DFT results

formula	system	theory	remark	result
dissociation of adsorbed Mo(cyclo[CCHCHCHCHCH])(C₆H₆) into Mo(C₆H₆)* and cyclo[CCHCHCHCHCH]* on Mo(321)	-	harmonic transition-state theory on RPBE//rev-vdW-DF2	the barrier may be too low, as DFT didn't follow the whole path; the barrier may be far too high, as the path may not begin at the reactant's lowest pose	log10(k_f/s⁻¹) at 200 °C 6.8; log10(k_f/s⁻¹) at 300 °C 7.9; log10(k_f/s⁻¹) at 400 °C 8.7; log10 of the reverse rate constant in s⁻¹ at 300 °C, per site at unit coverages 8.3
gaseous P(NCO)3	name: tris(isocyanato)phosphine	r2SCAN-D4//ωB97X-D3(BJ)	not checked against measurements	vertical ionization energy 9.39 eV; IE_ad 8.82 eV; EA (adiabatic) 0.99 eV; E(neutral) − E(anion) at the anion's equilibrium geometry 3.31 eV